Computed values

compound; symmetry; theory; max. atomic moment [μ_B]; saturation magnetisation μ_0M_s [T]; magnitude of the spin polarization at the Fermi level [%]; energy gain of the FM state over the most stable alternative spin configuration [meV per magnetic atom]
tetragonal CeHgLiMg; P4/nmm; r2SCAN; 1.06; 0.00; 0.0; -11